[PBEsol] single Pt atom adsorbed on monolayer 1T-HfS2 (remark: the same calculation in r2SCAN+rVV10 missed its lab check on metal adatoms): adsorption energy from the free atom (negative if bound) = -5.355 eV